fergusonite YNbO4 [C2/c], K substituting for Y, 1 in 4 by r2SCAN+rVV10 → net spin moment of the cell 2 μB, largest spin moment on one atom 0.492 μB
α-HgS, Mo_Hg, 1/12 substitution by LDA (remark: doubtful: the moment doesn't fit the electron count, so bands are partly filled on this k-mesh) → net spin moment of the cell 2.222 μB, largest spin moment on one atom 1.618 μB